Calculated properties

| crystal | system | method | remark | a_iso(⁶⁷Zn) [MHz] | ⁶⁷Zn anisotropic hyperfine constant b (A∥ = a + 2b) [MHz] |
|---|---|---|---|---|---|
| wurtzite zinc monoxide | N-on-O substitution (N_O), charge 0, spin 1/2, about Cs symmetry, nucleus: Zn with 3 O at 1.95 to 1.99 Å and 1 N at 1.98 Å, 1.98 Å from the atom with the most spin, mean of 2 alike | r2SCAN on HSE06 geometries | its structure isn't quite that of the measured centre; the isotropic part lacks core polarization | -9.42 | 5.71 |